According to ωB97X-D3(BJ), gaseous YCp2H⁻ (doublet, anion of: bis(cyclopentadienyl)hydridoyttrium) has a Hirshfeld charge on Y of 0.15 e, a Hirshfeld charge per Cp ligand of -0.43 e, a charge from Hirshfeld population analysis on the lone H bound to the central Y of -0.28 e, a Hirshfeld Nα − Nβ for the Y atom of 0.72, a Hirshfeld spin population on each cyclopentadienyl ligand of 0.14 and an integrated spin density on the monoatomic H ligand of the central Y (Hirshfeld partitioning) of 0.01.
According to ωB97X-D3(BJ), gaseous YPhCl2⁺ (doublet, rearranged, cation of: dichloro(phenyl)yttrium) has a Hirshfeld charge on Y of 0.81 e, a Hirshfeld partial charge on each chlorine atom of -0.23 e, a Hirshfeld Nα − Nβ for the Y atom of 0.02 and a Hirshfeld spin on each Cl of 0.00.